* rhombohedral TiCaN2 (R-3m): DFT (r2SCAN) titanium 3d occupation number per atom 2.2, centre of gravity of the occupied Ti 3d states with respect to the top of the valence band -3.12 eV, nitrogen 2p occupation number per atom 4.4, centre of gravity of the occupied N 2p states with respect to the top of the valence band -2.70 eV
* monoclinic C12H19Cl3O2 (P2_1): r²SCAN+rVV10 carbon 2p occupation number per atom 2.9, centre of gravity of the occupied C 2p states with respect to the top of the valence band -3.34 eV, hydrogen 1s occupation number per atom 0.8, centre of gravity of the occupied H 1s states with respect to the top of the valence band -3.73 eV, oxygen 2p occupation number per atom 4.4, centre of gravity of the occupied O 2p states with respect to the top of the valence band -3.13 eV
* tetragonal V2SrF12 (P-4m2): r²SCAN+rVV10 vanadium 3d occupation number per atom 2.6, centre of gravity of the occupied V 3d states with respect to the top of the valence band -3.53 eV, fluorine 2p occupation number per atom 5.4, centre of gravity of the occupied F 2p states with respect to the top of the valence band -1.79 eV
* KTl2InF6 (P21/c): DFT (r2SCAN) potassium 3p occupation number per atom 6.0, centre of gravity of the occupied K 3p states with respect to the top of the valence band -10.39 eV, thallium 6s occupation number per atom 1.8, centre of gravity of the occupied Tl 6s states with respect to the top of the valence band -1.84 eV, thallium 6p occupation number per atom 0.4, centre of gravity of the occupied Tl 6p states with respect to the top of the valence band -2.38 eV
* orthorhombic VGaMg2N4 (Pmn2_1): DFT (r2SCAN) gallium 4s occupation number per atom 0.8, centre of gravity of the occupied Ga 4s states with respect to the top of the valence band -8.14 eV, gallium 4p occupation number per atom 0.9, centre of gravity of the occupied Ga 4p states with respect to the top of the valence band -3.24 eV, vanadium 3d occupation number per atom 3.1, centre of gravity of the occupied V 3d states with respect to the top of the valence band -2.70 eV
* triclinic C12H18Cd3N12O2S4 (P-1): r²SCAN+rVV10 cadmium 4d occupation number per atom 10, centre of gravity of the occupied Cd 4d states with respect to the top of the valence band -6.94 eV, carbon 2p occupation number per atom 2.6, centre of gravity of the occupied C 2p states with respect to the top of the valence band -5.98 eV, oxygen 2p occupation number per atom 5.2, centre of gravity of the occupied O 2p states with respect to the top of the valence band -3.42 eV
* Nb12IrPt3 (Pmmm): DFT (r2SCAN) niobium 4d occupation number per atom 4.2, Nb 4d-band center vs. E_F (occupied states) -2.42 eV, iridium 5d occupation number per atom 7.7, Ir 5d-band center vs. E_F (occupied states) -3.64 eV, platinum 5d occupation number per atom 8.7, Pt 5d-band center vs. E_F (occupied states) -4.46 eV
* Ca2IrCu2 (C2/c): DFT (r2SCAN) iridium 5d occupation number per atom 8.7, Ir 5d-band center vs. E_F (occupied states) -2.11 eV, copper 3d occupation number per atom 9.8, Cu 3d-band center vs. E_F (occupied states) -3.16 eV
* KCoNpS3 (P21/m): DFT (r2SCAN) potassium 3p occupation number per atom 6.0, K 3p-band center vs. E_F (occupied states) -14.42 eV, cobalt 3d occupation number per atom 7.6, Co 3d-band center vs. E_F (occupied states) -2.51 eV, neptunium 6d occupation number per atom 2.2, neptunium 5f occupation number per atom 4.0
* orthorhombic SnAu8Mg2 (Immm): DFT (r2SCAN) gold 5d occupation number per atom 9.8, Au 5d-band center vs. E_F (occupied states) -4.66 eV, tin 5s occupation number per atom 1.6, Sn 5s-band center vs. E_F (occupied states) -8.01 eV, tin 5p occupation number per atom 3.1, Sn 5p-band center vs. E_F (occupied states) -4.18 eV
* tetragonal PtRb2I2Cl4 (I4/mmm): r²SCAN+rVV10 rubidium 4p occupation number per atom 6.0, centre of gravity of the occupied Rb 4p states with respect to the top of the valence band -9.67 eV, platinum 5d occupation number per atom 8.3, centre of gravity of the occupied Pt 5d states with respect to the top of the valence band -3.67 eV, iodine 5p occupation number per atom 5.3, centre of gravity of the occupied I 5p states with respect to the top of the valence band -1.18 eV
* cubic InBiBa2O6 (Fm-3m): DFT (r2SCAN) indium 5s occupation number per atom 0.5, centre of gravity of the occupied In 5s states with respect to the top of the valence band -5.48 eV, indium 5p occupation number per atom 0.7, centre of gravity of the occupied In 5p states with respect to the top of the valence band -3.20 eV, oxygen 2p occupation number per atom 5.1, centre of gravity of the occupied O 2p states with respect to the top of the valence band -1.46 eV
* triclinic C9H9NO2 (P-1): r²SCAN+rVV10 nitrogen 2p occupation number per atom 3.6, centre of gravity of the occupied N 2p states with respect to the top of the valence band -4.99 eV
* Na4Ru(NO2)6·H2O (C2/c): DFT (r2SCAN) oxygen 2p occupation number per atom 4.6, centre of gravity of the occupied O 2p states with respect to the top of the valence band -3.77 eV
* orthorhombic In4Pt4Ba3 (Immm): DFT (r2SCAN) indium 5p occupation number per atom 2.2, In 5p-band center vs. E_F (occupied states) -2.88 eV
* tetragonal CuLa2N2F2 (I4/mmm): DFT (r2SCAN) lanthanum 5d occupation number per atom 1.2, La 5d-band center vs. E_F (occupied states) -4.07 eV, lanthanum 4f occupation number per atom 0.2, La 4f-band center vs. E_F (occupied states) -2.91 eV, copper 3d occupation number per atom 9.3, Cu 3d-band center vs. E_F (occupied states) -3.53 eV